Computed values

free-standing (011) slab of polar orthorhombic (Pca21) ZrO2 with 6 cation layers, polar axis [001], no adsorbates by HSE06 on r2SCAN+rVV10 geometries (remark: not checked against measurements) => energy of the parent bulk crystal relative to the bulk monoclinic (P21/c) phase 62.7 meV per cation
tantalum adatom on gold (111) by transition-state theory on RPBE (remark: the same calculation in r2SCAN+rVV10 missed its lab check on barriers; the adatom is metastable, as it's lower once it enters or rearranges the surface; the prefactor is assumed, and may be tenfold off; only a scale, as the barrier is under 3 kT) => per-path rate constant for adatom exchange with a surface atom at 25 °C 2.2e+12 s⁻¹, per-path rate constant for adatom exchange with a surface atom at 100 °C 3.4e+12 s⁻¹, per-path rate constant for adatom exchange with a surface atom at 250 °C 6e+12 s⁻¹, per-path rate constant for adatom exchange with a surface atom at 400 °C 8.8e+12 s⁻¹
polar orthorhombic ZrO2 (space group 29) with cation-site Lu at 6.25% and compensating O vacancies on 1.56% of the O sublattice, (111) layer under equibiaxial strain of -2%, one Zr30Lu2O63 special quasi-random cell, domain-wall-free polarization reversal through the tetragonal phase by r2SCAN (remark: the same calculation in r2SCAN+rVV10 missed its lab check; probably an upper bound; real films switch at far lower fields) => E_c,int from the path's maximum slope, forward direction 6.5 MV/cm, intrinsic E_c from the steepest slope of the path (backward) 5.8 MV/cm
amorphous indium-gallium oxide (3:1 In:Ga), Ga atom (bonded to 5 O; 3.39 Å from the defect) at interstitial H (charge -1; as H on metal; nearest metals In at 1.9 Å, In at 2.0 Å, Ga at 2.7 Å, In at 3.2 Å and In at 3.2 Å) by HSE06 on r2SCAN geometries (remark: such values missed their lab check; a learned potential made the glass; usually not the lowest form at this charge; includes a lasting rearrangement of the glass) => C_Q (e²qQ/h) of ⁷¹Ga -17.5 MHz
wurtzite AlN (space group P63mc), Sn on Al's site, charge 0, spin 1/2, about Cs symmetry, nucleus: N with 4 Al at 1.89 to 1.90 Å, 3.49 Å from the atom with the most spin by PBEsol on HSE06 geometries (remark: this charge is never the stable one) => isotropic ¹⁴N hfcc 7.04 MHz, axial part b of the ¹⁴N hyperfine interaction (A∥ = a_iso + 2b) 0.39 MHz, quadrupolar coupling constant C_Q for nitrogen-14 -0.05 MHz, net spin within the atom's Voronoi cell 0.012 electrons
InGaZnO4 (space group P2/m), Ga on Zn's site next to a vacancy of In, with its cations ordered, on the In site with 6 O neighbours at a mean 2.19 Å, net spin 1 μB at charge -1 and 0 μB at charge -2 by r2SCAN (remark: from an extrapolated curve; such values missed their lab check) => structural relaxation energy of the q = -1 state from the atomic positions of the q = -2 state 0.43 eV, Huang–Rhys factor on the q = -1 potential energy surface, starting from the q = -2 structure 11
PtAl2 (space group Fm-3m), point defect Sc_Al, chemical potentials bounded by the elemental phases or spontaneous vacancy formation, competing compounds not considered by PBEsol on r2SCAN geometries (remark: not checked against measurements) => defect formation energy of dissolved Sc, Pt-rich chemical potentials, bulk Sc reference -1.33 eV, defect formation energy of dissolved Sc, Al-rich chemical potentials, bulk Sc reference -0.03 eV
clean Rh(111), adsorbed product of the step H2O → OH* + H* (H2O dissociates at a bond to H), θ = 1.01 nm⁻² by r2SCAN on r2SCAN+rVV10 geometries (remark: the product may have lower forms) => electron work function (EWF) with adsorbate 4.75 eV
Os (space group P63/mmc), Hf migration by the vacancy mechanism, on Os's site, paired with a vacancy of Os by r2SCAN => hafnium Bader net charge in the minimum-energy state 1.72 e, Hf magnetic moment in the lowest-energy configuration 0 Bohr magnetons, relaxation volume Ω_rel of the lowest-energy state 1.3 Å^3, shortest Hf-Os distance in the lowest-energy state 2.68 Å
AlAs, V_Al–V_As pair, q = 0 by r2SCAN (remark: such values missed their lab check; one k-point can split like atoms by about 0.3 eV) => As 3d initial-state CLS (binding-energy scale, perfect-crystal reference) of one atom at a distance of 2.8 Å from the defect centre -0.92 eV, average change in arsenic 3d binding energy from its perfect-crystal value for 2 atoms 2.9 Å from the defect center (initial-state approximation) -0.92 eV, average change in arsenic 3d binding energy from its perfect-crystal value for 2 atoms 5.1 Å from the defect center (initial-state approximation) 0.44 eV
reaction Ru(CH2CHCHCH2)(PhEt)* → Ru(CH2CHCHCH2)* + PhEt* on Ru(10-15) precovered with 5.9 CO per nm², 1.69 nm² cell, PhEt: ethylbenzene by harmonic transition-state theory on r2SCAN+rVV10//rev-vdW-DF2 (remark: the same calculation in rev-vdW-DF2 missed its lab check on clean surfaces' barriers; an adsorbed state may be short-lived; the saddle is mainly another motion than the bond's breaking; may be too fast, as any rise to the separated fragments isn't counted) => base-10 logarithm of the forward reaction rate constant in s⁻¹ at 200 °C 11.4, base-10 logarithm of the forward reaction rate constant in s⁻¹ at 300 °C 11.5, base-10 logarithm of the forward reaction rate constant in s⁻¹ at 400 °C 11.5
clean GaN(0001) with a 2×2 Ga-adatom reconstruction, neutral Sb atom on N's site, 1.05 nm² slab cell by RPBE//r2SCAN+rVV10 (remark: r2SCAN+rVV10 missed its lab check; a structure isn't fully relaxed; includes a rearrangement of the surface; its electronic state is in doubt) => E_seg (layer 6 → layer 2), negative if favorable -3.55 eV
Au at the Σ11 (113)[1-10] symmetric tilt grain boundary in fcc Cu, one solute atom per 0.85 nm² by PBEsol (remark: only its sign in r2SCAN was checked against measurements) => ΔW_sep per solute atom (Rice-Wang), solute at the most stable site of either fracture surface, negative for embrittlement -0.31 eV
OH-terminated α-cristobalite SiO2(101) with 4.9 single Si-OH groups per nm², band of the symmetric C-H stretch of CH2 bonded to C and O (3 modes per cell) at the reacting site after the step O-H* + Hf(OEt)4 → O-Hf(OEt)3* + EtOH, lateral cell size 1.6 nm² by r2SCAN+rVV10 (remark: such values missed their lab check in r2SCAN+rVV10; the product may have lower forms) => intensity-weighted ⟨ν̃_harm⟩ 2982 cm-1, Morse estimate of the anharmonic vibrational wave number 2847 cm-1, vibrational wavenumber in the harmonic approximation with hydrogen exchanged for deuterium 2166 cm-1
amorphous In-Ga-Zn oxide (In:Ga:Zn = 5:1:6), O atom (bonded to 2 In and 2 Zn; 3.09 Å from the defect) at an O vacancy (charge +2; the missing O was bonded to 4 Zn; nearest metals Zn at 2.5 Å, Zn at 2.6 Å, Zn at 2.6 Å, Zn at 2.9 Å and Zn at 3.0 Å) by HSE06 on r2SCAN geometries (remark: such values missed their lab check; a learned potential made the glass) => ¹⁷O quadrupole coupling constant (C_Q) 4.69 MHz
thermal ALD, Ni(tmeda)Cl2 → H2, Ni on Ni(111), doses: 10 Pa for 2 s then 100 Pa for 10 s, with 5 s purges, tmeda: tetramethylethylenediamine by a mean-field microkinetic model on optB88-vdW//rev-vdW-DF2 (worse than guessing on published processes) (remark: this model missed its lab check; the model has no sink for the precursor's carbon, so any that stays limits growth; no sign that the precursor is stable) => maximum ALD window temperature in a 50–400 °C scan 400 °C